r2SCAN meta-GGA predicts that Hg replacing In (HgIn) in Ag<sub>2</sub>BiInS<sub>4</sub> (space group #31) (sublattice concentration 1/4) has a ΔE<sub>sub</sub> of 2.21 eV.

HSE06 hybrid DFT predicts that Sb replacing Se (SbSe) (site 2 of 4) in Hg<sub>5</sub>Zn<sub>2</sub>Se<sub>7</sub> (space group #1) (sublattice concentration 1/14) has a calculated electronic gap between occupied and empty levels of 0.000 eV.